DFT results

compound  symmetry  case  functional  remark  result
a-HfO₂ (6.7 OH/nm²)  -  reaction OH* + Si(nBu)(OH)3 → C4H11O3Si* + H2O (Si(nBu)(OH)3 = butyltrihydroxysilane), 1.19 nm² cell  HSE06-D3(BJ)//r²SCAN+rVV10  r2SCAN+rVV10 missed its lab check on barriers; a lower path may exist; one patch of a glass that a learned potential made  activation energy Ea referenced to the adsorbed state 0.47 eV; ETS relative to the separated reactants -1.54 eV
the reaction AlFI* → AlI* + F* on Al/Rh-terminated RhAl(110)  -  -  harmonic transition-state theory on rev-vdW-DF2  this method missed its lab check on barriers  log10 kb (s⁻¹ per site, unit coverages) at 300 °C 10.7
amorphous Si₃N₄ surface with 4.3 NH₂ nm⁻² and 4.3 NH nm⁻²  -  reaction [C2H2N3]* + HfCl4 → Cl* + [C2H2N3]HfCl3 at a full inhibitor layer of 1,2,4-triazole (bound by triazole + NH2* → C2H2N3* + NH3; 3.4 per nm²), 1.16 nm² cell, gas at 10 Pa  transition-state theory on r²SCAN+rVV10  not checked against measurements; its edge-sharing tetrahedra may be unusually reactive; one patch of a glass that a learned potential made; the slab has a lower form; with estimated vibrations  log10 of the prefactor of the reaction from the adsorbed state in s⁻¹ at 250 °C 12.8; log10 of the forward rate constant from the adsorbed state (s⁻¹) at 250 °C -10.1
SiO₂ film on the Si(001) substrate in model 2  -  O atom (bonded to 2 Si at 1.63 to 1.66 Å with an angle of 141°; 2.9 Å from the defect's centre; 0.7 Å into the Si from the interface) at interstitial H (charge 0; spin moment 1 μB; 0.1 Å into the Si from the interface) in a stack  r²SCAN ΔSCF on HSE06 geometries  atoms' shifts narrowly missed their lab check; one small model of the interface; the mean of any spin-split line; includes this model's interface dipole  O 1s XPS peak shift toward higher binding energy from the average position inside the amorphous SiO₂ before the defect is introduced -1.27 eV
an isolated pair of neutral V and Zr atoms  -  lowest electronic state found, head-on collision, by centre-of-mass energy  scalar-relativistic Hartree-Fock  not checked against measurements  distance of closest approach at 3 eV 1.956 Å; distance of closest approach at 10 eV 1.573 Å; distance of closest approach at 30 eV 1.302 Å; distance of closest approach at 100 eV 1.032 Å; distance of closest approach at 300 eV 0.807 Å; distance of closest approach at 1000 eV 0.578 Å
partially I-substituted Si(111):H (one H per top Si atom, 2.6 H nm⁻² exchanged for I)  -  reaction H(surface) + HI(g) → I(surface) + H2(g), 1.15 nm² cell  RPBE//r²SCAN+rVV10  r2SCAN+rVV10 missed its lab check on metals  mean reaction energy between zero coverage and this coverage -0.67 eV; mean energy change of the reaction on going from 0.9 nm⁻² to this coverage -0.66 eV
amorphous HfO2 on amorphous InGaZn4O7  -  O atom (bonded to 3 Hf at 2.08 to 2.22 Å; 3.9 Å from the defect's centre; 1.7 Å into the amorphous HfO2 from the interface) at an O vacancy with 2 N in place of 2 O beside it (charge 0; 1.1 Å into the amorphous InGaZn4O7 from the interface) in a stack  r²SCAN ΔSCF on HSE06 geometries  atoms' shifts narrowly missed their lab check; one small model of the interface; includes a wider rearrangement of the stack; includes this model's interface dipole  O 1s XPS peak shift toward higher binding energy from the average position inside the amorphous InGaZn₄O₇ before the defect is introduced -0.70 eV
nickel disilicide  Fm3̄m  vacancy on the Ni sublattice (V_Ni)  RPBE  not checked against measurements  defect relaxation volume -6.5 Å³; rate of change of formation energy with (001) in-plane biaxial tensile strain 33 meV/%; strain derivative of the defect formation energy under uniaxial tension along [100] 10 meV/%
H atom transfer from adsorbed CNH to the Al-terminated θ-CuAl₂(001) surface, leaving CN*  -  -  r²SCAN+rVV10//rev-vdW-DF2  not checked against measurements; the surface itself rearranges  reaction energy with each species adsorbed separately -0.06 eV
additional indium atom in the amorphous Si₄O₅N₂ matrix  -  charge +1, Fermi level at mid-gap, mean over cells' lowest sites  DD-PBE0 on r²SCAN geometries  not checked against measurements; a learned potential made the glass  solution energy relative to a free In atom -1.76 eV
fcc copper  -  diffusion of the Ga_Cu-V_Cu complex, path: the lowest for long-range travel  DFT (PBEsol)  a rival form or path lies close; this method missed its lab check  migration barrier at a hydrostatic volumetric strain of -1.5% 0.863 eV; migration barrier at a hydrostatic volumetric strain of +1.5% 0.813 eV; lowest migration barrier over all orientations under -2% biaxial strain in the (111) plane 0.872 eV; lowest migration barrier over all orientations under +2% biaxial strain in the (111) plane 0.774 eV; migration energy at -1% strain under uniaxial stress along [100], most favorable orientation 0.811 eV; migration energy at +1% strain under uniaxial stress along [100], most favorable orientation 0.781 eV
the aqueous cleavage of the Si-N bond of Si(NH2)-NH at a corner of the cage Si4(NH)6, whose other corners bear H (a cluster model of silicon nitride) by OH⁻  -  3 further explicit waters, etchant at 1 mol/L, associative path  r²SCAN-D4/SMD//B3LYP-D4  this method missed its lab check; ωB97M-V's Si-N barriers are far below those from measured etch rates  activation free energy at 25 °C (largest rise from the reactants or any earlier minimum) 48.4 kJ mol⁻¹; log10 of the pseudo-first-order Eyring rate constant per bond in s⁻¹ at 25 °C and 1 mol/L etchant 4.3
O vacancy with added 2 F near the interface of amorphous SiO₂ on amorphous InGaZnO₄ (model 2)  -  1.7 Å into the amorphous SiO2 from interface 1  r2SCAN meta-GGA  one site in one model; not checked against measurements  energy required to remove 2 F as free atoms, with the charge staying at 0 12.02 eV; energy required to remove 2 F as free atoms, with EF at the CBM of amorphous InGaZnO₄ 12.02 eV
Ni adatom on free-standing O-doped 1H-MoTe₂ monolayer (one upper-face Te replaced by O)  -  at the transition state for passing through  r²SCAN+rVV10  -  energy penalty for distorting the sheet 1.61 eV
a-In₂O₃  -  O atom (bonded to 3 In; to 4 In without the defect; 2.83 Å from the defect) at an O vacancy (charge +2; the missing O was bonded to 4 In; nearest metals In at 2.2 Å, In at 2.3 Å, In at 2.3 Å, In at 2.7 Å and In at 3.6 Å)  r2SCAN meta-GGA  not checked against measurements; a learned potential made the glass; includes a lasting rearrangement of the glass; without the cell's charged background, about 0.2 eV higher per unit of positive charge; with the core hole its sign may differ  initial-state ΔBE(O 1s) vs. the O mean in the defect-free film -0.08 eV; change in the atom's initial-state O 1s binding energy on introducing the defect 0.12 eV
the gas-phase dissociative ionization e⁻ + AlClI → AlCl + I⁺ + 2 e⁻  -  -  r²SCAN-D4//ωB97X-D3(BJ)  not checked against measurements  thermodynamic threshold (T = 0 K) 12.30 eV